RhIrAl2 (space group P4/mmm, No. 123) by DFT (PBE) → lowest zone-center optical phonon frequency (negative if imaginary) 117.3 1/cm
RuPt2Ni (space group P4/mmm, No. 123), under uniaxial strain of -3.6% in the [110] direction, other dimensions fixed by DFT (PBEsol) → lowest zone-center optical phonon frequency (negative if imaginary) 118.3 1/cm
alpha-LiAlO2 (space group R-3m), +1% uniaxial strain along [0001] by r2SCAN+D3(BJ) (remark: doubtful) → lowest zone-center optical phonon frequency (negative if imaginary) 379.3 1/cm
silica (space group P6_422, No. 181) by PET-MAD-S 1.6 (machine-learned potential) → lowest zone-center optical phonon frequency (negative if imaginary) -78.48 1/cm
hcp Ag (space group P63/mmc), +2.4% biaxial strain in the (10-10) plane by PET-OMat-S (machine-learned potential) → lowest zone-center optical phonon frequency (negative if imaginary) 48.80 1/cm
Sn2PbSeTe2 (space group P3m1, No. 156) by DFT (LDA) → lowest zone-center optical phonon frequency (negative if imaginary) 14.53 1/cm
CoAg (space group Cmmm, No. 65) by MACE-MPA-0 (machine-learned potential) → lowest zone-center optical phonon frequency (negative if imaginary) -57.08 1/cm
scandium aluminate (space group R3m, No. 160) by MACE-MPA-0+D3(BJ) (machine-learned potential) → lowest zone-center optical phonon frequency (negative if imaginary) 114.2 1/cm